Simulation summary

Task: estimate the DFT-PBEsol result for Mo2ZnO7 (space group No. 4).
Answer: computed widest DOS gap near the Fermi level EF 3.614 eV and computed energy separation between the highest filled and lowest empty states 3.614 eV

Task: estimate the DFT-r2SCAN result for a neutral Ga vacancy (VGa) (site 1 of 2) in Al3Ga4As7 (space group No. 5) (56-atom cell, chemical potentials of the pure elements) (remark: doubtful).
Answer: E_form 4.1 eV

Q: What does DFT-PBEsol give for RuVBaO6 (space group No. 149) (remark: not the ground state)?
A: The compression modulus is 100 GPa.

Task: estimate the PET-OMat-S+D3(BJ) (machine-learned potential) result for a neutral Te vacancy (VTe) (6-fold site) in ZnCaBaTe3 (space group No. 63) (36-atom cell, chemical potentials of the pure elements).
Answer: E_form 2.9 eV

Task: estimate the DFT-HSE06 result for a (101)-oriented surface of Zn4Pt5Fe (space group No. 123) (slab thickness = 11.1 Å).
Answer: E_vac − EF 4.2 eV

Task: estimate the PET-OMat-S (machine-learned potential) result for VTi3Te8 (space group No. 166) (remark: doubtful: it includes the strain energy of another functional's geometry).
Answer: E_form -0.6 eV/atom

Q: What does DFT-r2SCAN give for Cu2Ca3O4Cl2 (space group No. 139)?
A: The electronic density of states near the Fermi level (within about 0.4 eV) is 0.142 states/eV per atom.

Q: What does HSE12 give for potassium chromium disulfide (space group No. 164)?
A: The computed band gap Eg is 2.7 eV.